Simulation summary

| Crystal | Space group | Theory | Mean Bader effective charge Q_B of Cs [e] | Mean Bader effective charge Q_B of Hg [e] | Mean Bader effective charge Q_B of S [e] | Mean Bader effective charge Q_B of Br [e] |
|---|---|---|---|---|---|---|
| Hg2CsS2Br | Pmmn | r2SCAN+rVV10 | 0.83 | 0.54 | -0.57 | -0.77 |